According to LAK with a full core hole on r2SCAN geometries, an O atom (neighbours Ga at 1.89 Å (which has 6 O), In at 2.11 Å (5 O), In at 2.26 Å (4 O); 2.88 Å from the defect) at an O vacancy (charge 0; the missing O was bonded to 2 In and 1 Ga; nearest metals Ga at 1.7 Å, In at 1.9 Å, In at 2.7 Å, In at 3.5 Å and In at 3.6 Å) in InGaZnO4 in the amorphous state (broadened by 1 eV, energy scale aligned to the experimental peak of ZnO) (remark: such values missed their lab check; a learned potential made the glass) has an onset of the O K-edge absorption (where the cross-section reaches 0.25 Mb) of 530.86 eV, a centroid of the O K-edge absorption (over 528 to 548 eV) of 538.34 eV, a peak energy of the O K-edge absorption (1st of 4 peaks) of 531.9 eV, a peak energy of the O K-edge absorption (2nd of 4 peaks) of 534.5 eV, a peak energy of the O K-edge absorption (3rd of 4 peaks) of 538.3 eV and a peak energy of the O K-edge absorption (4th of 4 peaks) of 540.7 eV.